formula  symmetry  system  theory  MLIP migration barrier of interstitial H along the lowest-energy path [eV]
indium arsenate  Cmcm  ion: H, by: interstitial, directions: 1  a learned potential (on structures that it relaxed and DFT didn't)  0.26
Sr6Cr2Ge3WO18  P-3m1  ion: H, by: interstitial, directions: 1  a learned potential (on structures that it relaxed and DFT didn't)  0.33
ScGaSiO5  Pnma  ion: H, by: interstitial, directions: 1  a learned potential (on structures that it relaxed and DFT didn't)  0.16
B1 magnesium oxide  -  ion: H, by: interstitial, directions: 1  a learned potential (on structures that it relaxed and DFT didn't)  0.44
Pt3GaGe5  Imm2  ion: H, by: interstitial, directions: 1  a learned potential (on structures that it relaxed and DFT didn't)  0.21
normal spinel magnesium orthotitanate  -  ion: H, by: interstitial, directions: 1  a learned potential (on structures that it relaxed and DFT didn't)  0.22